Computed values

Crystal	Space group	System	Functional	Remark	Defect formation energy [eV]
tetragonal InGa6As7 (indium gallium arsenide)	#119	neutral arsenic vacancy (site 2 of 4), 28-atom supercell, elemental reference states	DFT (r2SCAN)	-	3.4
SrZrCu10	Pmmm	neutral H interstitial, 24-atom cell, from the pure elements	BEEF-vdW	doubtful: it includes the strain energy of another functional's geometry	0.0
tetragonal intermetallic Ta3Au2	#139	neutral tantalum vacancy (next to 2 Au and 12 Ta), 25-atom supercell, Ta-rich conditions	MACE-MPA-0 (machine-learned potential)	-	2.9
monoclinic intermetallic Ag2Cu3NiSn2	#6	neutral silver-on-copper antisite (site 3 of 3), 32-atom supercell, elemental reference states	r2SCAN+rVV10	-	0.1